1. Au3Cu2 (space group I4/mmm): MACE-MPA-0 (machine-learned potential) B0 132 GPa
2. CoMn4Te6 (space group R-3): PET-OMat-S (machine-learned potential) B0 34 GPa
3. GeN3Ti4 (space group P63/mmc): MACE-MPA-0 (machine-learned potential) B0 215 GPa
4. Mo6TaW5 (space group Immm): SevenNet-l3i5 (machine-learned potential) B0 277 GPa
5. BeSTeZn (space group Cm): PBEsol B0 67 GPa
6. AgAuMgY (space group F-43m): PBEsol B0 85 GPa
7. Li2SrAsH (space group Cmcm): PBEsol B0 40 GPa
8. ordered Cs0.5K0.5O4Br0.5Cl0.5 (space group R3m): PBEsol B0 15 GPa
9. CoRh2SSe3 (space group R-3m): PBEsol B0 136 GPa
10. TiTa5Pt2 (space group P-4m2): EAM (force field) B0 167 GPa
11. Sr3STeSe (space group P2/m): PBEsol B0 44 GPa
12. Se3Sn2 (space group Pnma): PBEsol B0 30 GPa
13. CrAsTe (space group Pca21): PBEsol B0 88 GPa
14. Au3Hf2PtZr2 (space group I4mm): PET-OMat-S (machine-learned potential) B0 133 GPa
15. Cu3Mg2P (space group P63/mmc): PBEsol B0 107 GPa
16. AsCs2Cu (space group Cmcm): PBEsol B0 18 GPa